First-principles data

| Formula | Symmetry | System | Method | Remark | Result |
|---|---|---|---|---|---|
| Nb4Mo5 | I4/mmm, No. 139 | substitutional vanadium on the niobium site, 1 in 12 | PBEsol | - | substitution energy 0.1 eV |
| GeBiTe3 | P-31m | sheet, 1 layer | rVV10 | - | E_f 0.0 eV atom⁻¹ |
| CsTl2NbTeSe3 | Cm, No. 8 | - | r²SCAN | doubtful | conduction-band effective mass 0.71 m_e |
| Mg2Cd3ZnS6 | P3m1, No. 156 | substitutional copper on the cadmium site (site 1 of 3), 1 in 12 | PET-OMat-S (machine-learned potential) | - | substitution energy 1.2 eV |
| KSrNb2O6 | Cmmm | Se substituting for O (site 2 of 2), 1 in 18 | SevenNet-0 (machine-learned potential) | - | substitution energy 4.4 eV |
| low-pressure Mg3BN3 | - | substitutional chromium on the magnesium site (4-fold site), 1 in 18 | PBEsol | - | total spin magnetic moment of the cell 3.973 μ_B; largest on-site spin moment 2.790 μ_B |
| Cs6TeSO8F2 | F-43m, No. 216 | - | DD-PBE0 | - | calculated band gap 6.6 eV |
| Mg6ZnGa | Amm2, No. 38 | substitutional cadmium on the gallium site, 1 in 8 | optB86b-vdW | doubtful: it includes the strain energy of another functional's geometry | substitution energy 0.0 eV |
| Ca2Ni (0 1 0) | Pnma, No. 62 | 9.9 Å film | LDA | doubtful: it includes the strain energy of another functional's geometry | surface energy γ 0.8 J m-2 |
| In8GaSn6 | R-3, No. 148 | - | PET-OMAD-S (machine-learned potential) | - | elastic tensor component C44 6.12 GPa; Poisson's ratio νH in the Hill approximation 0.439; longitudinal acoustic velocity (polycrystalline average) 2.646 km s⁻¹; polycrystalline transverse sound velocity 0.874 km s⁻¹; Debye characteristic temperature from elastic data 100.3 K |
| Nb3VSe8 | Imm2, No. 44 | - | r2SCAN+D3(BJ) | doubtful | volume 22 A^3/atom |
| CaMn2NAs | Cmcm, No. 63 | neutral calcium vacancy defect, 30-atom cell, from the pure elements | SevenNet-l3i5 (machine-learned potential) | - | formation enthalpy 3.8 eV |
| AuAgF6 | P312, No. 149 | substitutional cadmium on the silver site, 1 in 6 | r²SCAN | - | substitution energy -2.6 eV |
| CePd2Si2 (1 0 0) | I4/mmm, No. 139 | 6.2 Å film | PBEsol+SOC | - | electron work function 4.0 eV |
| Ba4SrGaAl5 | P-6m2, No. 187 | substitutional zinc on the gallium site, 1 in 4 | SevenNet-l3i5 (machine-learned potential) | - | substitution energy 0.3 eV |
| V2ZrCrN4 | Pmmm, No. 47 | - | HSE06 | - | volume 10 A^3/atom |